Calculated properties

Cs3KF4 (space group Pm-3m) by PET-OMAD-S (machine-learned potential) (remark: doubtful: the cell and its end members may not have kept one structure) → mixing energy relative to CsF and KF in the Fm-3m structure 31.41 meV atom⁻¹
CsKF2 (space group P4/mmm) by GGA-PBEsol (remark: doubtful: the cell and its end members may not have kept one structure) → mixing energy relative to CsF and KF in the Fm-3m structure 50.76 meV atom⁻¹